DFT results

In3SbTe6, atomically thin sheet by optB86b-vdW (remark: doubtful) -> electron affinity 5.20 eV
CuI, atomically thin sheet by PBEsol+D3 -> electron affinity 1.99 eV
InSbTe3, sheet by LDA (remark: doubtful) -> electron affinity 4.82 eV
MoSe2, sheet by PBE -> electron affinity 3.71 eV
In3GaSe3S, sheet, -0.75% biaxial strain in its plane by HSE06@PBE -> electron affinity 3.91 eV
Sb2SeTe2, atomically thin sheet, uniaxial ε = +1.5% along the shortest lattice translation by PBEsol (remark: doubtful) -> electron affinity 4.25 eV
TeI, atomically thin sheet, biaxial in-plane strain ε = -1.5% by PBEsol -> electron affinity 4.57 eV
Hf2N2FBr, atomically thin sheet by HSE06@PBE (remark: doubtful) -> electron affinity 3.53 eV